Simulation summary

Crystal; System; Method; Result
zinc-blende silicon carbide; C vacancy defect adjacent to an O atom occupying a C lattice site, 3C polytype, charge +1, spin 1/2, about Cs symmetry, nucleus: C with 4 Si at 1.87 to 2.02 Å, 3.42 Å from the atom with the most spin, mean of 2 alike; HSE06; "¹³C Fermi contact term a 40.3 MHz; dipolar ¹³C hyperfine coupling constant T (A∥ = a_iso + 2T) 4.80 MHz; spin density integrated over the atom's Voronoi cell 0.051 electrons; l = 0 projected spin population in the atom's PAW sphere 0.006 electrons; integrated p spin density inside the atomic PAW sphere 0.027 electrons"
cubic diamond (carbon); substitutional Cu atom, charge +1, spin 1, about C3v symmetry, nucleus: C with 3 C at 1.50 Å and 1 Cu at 1.82 Å, 1.82 Å from the atom with the most spin; DD-PBE0 on HSE06 geometries; "¹³C Fermi contact term a -2.77 MHz; dipolar ¹³C hyperfine coupling constant T (A∥ = a_iso + 2T) -2.13 MHz; spin density integrated over the atom's Voronoi cell -0.028 electrons"